Computed values

With DFT (PBEsol), we obtain for V_{Te}^0 (site 3 of 7) in Bi3GeSbTe7 (P3m1) (36 atoms per supercell, pure elements as reference) (remark: doubtful: it includes the strain energy of another functional's geometry) a ΔEf of 1.63 eV.
Calculations on CHf5NP3 (Cm) with r2SCAN meta-GGA yield an average distance between N and its 6 nearest neighbours of 2.461 Å and an average distance between P and its 6 nearest neighbours of 2.592 Å.
With RPBE+D3, we obtain for a two-dimensional structure of CuO2Sn (P4mm) (3-layer) a calculated bandgap energy of 0.00 eV.
With HSE06@PBE, we obtain for Cd2HgSTe2 (010) (Imm2) (6.7 Å slab) an ionisation energy of 5.64 eV.
Calculations on Al3N2P (100) (Imm2) (6.7 Å slab) with DFT (PBE) yield a calculated smallest direct gap of 2.301 eV.
Calculations on Cl2KTl (10-10) (P-3m1) (11.2 Å slab) with HSE06@PBE yield a CBM depth below vacuum of 2.17 eV.
Calculations on AgInTi2 (110) (P4mm) (9.3 Å slab) with DFT-LDA yield a mean density of states in a window of roughly ±0.2 eV centred on EF of 1.222 states/eV per atom.
With PW91, we obtain for Ge2Mn6Si3SnY (P-6m2) (remark: doubtful: it includes the strain energy of another functional's geometry) a mixing energy relative to YMn6Sn4Ge2 and YMn6Si4Ge2 in the P6/mmm structure of 53.95 meV atom⁻¹.